We ran RPBE on rescaled rev-vdW-DF2 geometries on nitrogen interstitial in the subsurface region of TaSi<sub>2</sub>(10-12) (Si-terminated) (least strongly bound atom of the N adlayer (9.8 nm⁻², 10 per cell), lowest-energy site at a depth of up to 2.15 Å, other adatoms remaining on the surface) (remark: the same calculation in rev-vdW-DF2 missed its lab check on pure metals; the layer reconstructs the surface, and other reconstructions may be lower; metastable, as a structure with a displaced host atom lies lower) and found that its relative energy (on-surface nitrogen taken as zero) is 0.09 eV.
We ran DFT-r2SCAN on a Ga atom (with a share of the trapped electrons; neighbours O at 1.87, 1.89 and 1.95 Å; nearest metal Ga at 2.43 Å; 1.6 Å from the defect) at an O vacancy holding one H (charge -1; as H on metal; the missing O was bonded to 3 Ga and 1 Zn; nearest metals Ga at 1.6 Å, Ga at 1.7 Å, Ga at 2.3 Å, Zn at 2.6 Å and Ga at 3.4 Å) in amorphous ternary oxide containing gallium and zinc in a mole ratio of 5 to 1 (remark: a learned potential made the glass; metals trap two of the electrons) and found that its defect-induced increase in the s-electron population of the atom's sphere is 0.07.